Computed values

Task: estimate the r2SCAN+rVV10 with HSE06 band edges result for tetragonal zirconium silicon sulfide (001) deposited on cubic gallium phosphide (100) (remark: this method failed a lab check: a barrier's change between two metals on one substrate).
Answer: n-type Schottky barrier 2.07 eV and p-type Schottky barrier 0.141 eV